DFT results

Compound, Case, Method, Remark, R_Os–H [Å]
gaseous OsH⁻, "triplet, anion of: osmium monohydride", ωB97X-D3(BJ), a ground state's spin is unsure, 1.606